## Hf₂Se₆V, ultrathin sheet
PW91 results
mean density of states in a window of roughly ±0.2 eV centred on E_F: 0.530 states/eV per atom
spin polarisation of the electronic states near the Fermi level: 83.15 %
maximum local spin moment: 1.219 Bohr magnetons

## 4H-Ag (#194), P63/mmc symmetry prior to optimization
SCC-DFTB (tight binding) results
mean density of states in a window of roughly ±0.2 eV centred on E_F: 0.339 states/eV per atom
Fermi velocity averaged over the Fermi surface: 11.52 10⁵ m/s
total energy with respect to the face-centered cubic phase: 1.80 meV per atom